Calculated properties

Formula & Symmetry & Case & Functional & Result \\
\hline
ordered Sn1.5Si1.5N4 & Pm & +2.4% (010) biaxial strain, out-of-plane dimension fixed & HSE06@PBE & computed band gap 2.42 eV \\
Hf3Co4Ni2Si6 & F222 & +0.5% (001) biaxial strain & SevenNet-0 (machine-learned potential) & volume 13.5 Å³/atom \\
Hf3Ta3BC5 & Cm & - & PET-OMat-S (machine-learned potential) & volume 12.0 Å³/atom \\
ordered W0.25Mo0.75S1.5Se0.5 & Cm & under an applied pressure of 3 GPa & PET-OMat-S+D3(BJ) (machine-learned potential) & volume 17.2 Å³/atom \\